DFT results

PBEsol predicts that Al8Ni3Rh3Ru2 (space group No. 123) (+1% equibiaxial strain in (001)) has an electronic DOS in a window of about ±0.4 eV centered on the Fermi energy of 0.351 states/eV per atom, an E_strained − E_unstrained of 2.673 meV per atom and a mean in-plane normal stress in the tension-positive convention of 3.134 GPa. BEEF-vdW predicts that Cu4SnGeTe6 (space group Cm) (-0.5% uniaxial strain along [010]) has an electronic DOS in a window of about ±0.4 eV centered on the Fermi energy of 0.226 states/eV per atom. HSE06 predicts that As2BaMnNi (space group No. 119) (++− spin pattern) has an electronic DOS in a window of about ±0.4 eV centered on the Fermi energy of 0.307 states/eV per atom, a degree of spin polarisation around E_F of 28.94 % and a maximum local spin moment of 3.893 μB. OFR2 gives S6Se4Sn3Ta2 (space group No. 156) (at p = 1 GPa) an electronic DOS in a window of about ±0.4 eV centered on the Fermi energy of 0.271 states/eV per atom.